When Ti₃CoPd₂Ge₃ [Amm2, orthorhombic] is calculated with r²SCAN, the enthalpy of formation is -0.65 eV atom⁻¹.
We ran RPA@PBEsol on NiRhAl2 [Fm-3m] (remark: doubtful: it includes the strain energy of another functional's geometry) and found that its enthalpy of formation is -0.79 eV atom⁻¹.
We ran DFT-LDA on CoPtNiSi₃ [Pmm2, orthorhombic] (remark: doubtful: it includes the strain energy of another functional's geometry) and found that its enthalpy of formation is -0.42 eV atom⁻¹.
When InAl₃N₂Sb₂ [Cmm2, orthorhombic] is calculated with GGA-PBEsol, the enthalpy of formation is -0.33 eV atom⁻¹.
We ran GGA-PBEsol on TaNbC₂ [C2/m, monoclinic] and found that its enthalpy of formation is -0.66 eV atom⁻¹.
When HfTaCN [P3m1, trigonal] is calculated with RPA@r2SCAN, the enthalpy of formation is -0.73 eV atom⁻¹.
When Y₆AgIn₅ [Cmmm, orthorhombic] is calculated with MACE-MPA-0 (machine-learned potential), the enthalpy of formation is -0.49 eV atom⁻¹.
When Y₄PtAl₃ [Pmm2, orthorhombic] is calculated with TPSS (remark: doubtful: it includes the strain energy of another functional's geometry), the enthalpy of formation is -0.62 eV atom⁻¹.
We ran GGA-PBEsol on CrGa2 [P6/mmm] and found that its enthalpy of formation is 0.18 eV atom⁻¹.
We ran GGA-PBEsol on MnRhGa [Pnma, orthorhombic] (remark: not the ground state) and found that its enthalpy of formation is -0.36 eV atom⁻¹.
We ran rSCAN on MnCu₂Ga [F4̄3m, cubic] (remark: doubtful: it includes the strain energy of another functional's geometry) and found that its enthalpy of formation is -0.12 eV atom⁻¹.
We ran vdW-DF2 on WTa₄C₅ [R3m, rhombohedral] (remark: doubtful: it includes the strain energy of another functional's geometry) and found that its enthalpy of formation is -0.10 eV atom⁻¹.
When Mg4P2BrCl [I-4] is calculated with GGA-PBEsol, the enthalpy of formation is -0.89 eV atom⁻¹.
When ZrNiPdSi₂ [I4̄m2, tetragonal] is calculated with GGA-PBEsol, the enthalpy of formation is -0.86 eV atom⁻¹.
When CuSn₂Zn₃O₆ [P4mm, tetragonal] is calculated with rev-vdW-DF2, the enthalpy of formation is -1.16 eV atom⁻¹.
We ran r²SCAN on Nb4MoSi3 [I4/mcm] and found that its enthalpy of formation is -0.66 eV atom⁻¹.
We ran DFT-LDA on Cd₅Zn₂Se₃Te₄ [R3m, rhombohedral] (remark: doubtful: it includes the strain energy of another functional's geometry) and found that its enthalpy of formation is -0.35 eV atom⁻¹.
We ran SOGGA on Nb3Pt2 [I4/mmm] and found that its enthalpy of formation is -0.43 eV atom⁻¹.
When CuGaTi2O6 [R3] is calculated with r²SCAN (remark: doubtful: it includes the strain energy of another functional's geometry), the enthalpy of formation is -2.54 eV atom⁻¹.
We ran GGA-PBEsol on Mg₃NbIr₄ [I4₁/amd, tetragonal] and found that its enthalpy of formation is -0.43 eV atom⁻¹.
When Ag₄Cl₂IBr [Aem2, orthorhombic] is calculated with GGA-PBEsol, the enthalpy of formation is -0.38 eV atom⁻¹.
When InAl5As5Sb [Cm] is calculated with AM05 (remark: doubtful: it includes the strain energy of another functional's geometry), the enthalpy of formation is -0.32 eV atom⁻¹.
We ran vdW-DF2 on Pb₃Te₄ [C2/m, monoclinic] and found that its enthalpy of formation is -0.34 eV atom⁻¹.
When Zr₂CoRh [Cmmm, orthorhombic] is calculated with MACE-MPA-0 (machine-learned potential), the enthalpy of formation is -0.52 eV atom⁻¹.
We ran r²SCAN on Ta₃Nb₃In₂ [I4mm, tetragonal] and found that its enthalpy of formation is -0.05 eV atom⁻¹.
When PbZnTe2 [P3m1] is calculated with GGA-PBEsol, the enthalpy of formation is -0.23 eV atom⁻¹.
When PdPt3Ga8 [Pm-3m] is calculated with r²SCAN, the enthalpy of formation is -0.59 eV atom⁻¹.
We ran HSE on AuCu₂Ag [P4/mmm, tetragonal] and found that its enthalpy of formation is -0.02 eV atom⁻¹.
When PdHgIn4 [P4/mmm] is calculated with PET-OMat-S (machine-learned potential), the enthalpy of formation is -0.21 eV atom⁻¹.
We ran vdW-DF-cx on BaGe₂Te₃ [P3̄m1, trigonal] (remark: doubtful: it includes the strain energy of another functional's geometry) and found that its enthalpy of formation is -0.65 eV atom⁻¹.
When Ti₄CoPd [P4/mmm, tetragonal] is calculated with MACE-MPA-0 (machine-learned potential), the enthalpy of formation is -0.37 eV atom⁻¹.
When Na2YScTe4 [P2/m] is calculated with vdW-DF-C09 (remark: doubtful: it includes the strain energy of another functional's geometry), the enthalpy of formation is -1.32 eV atom⁻¹.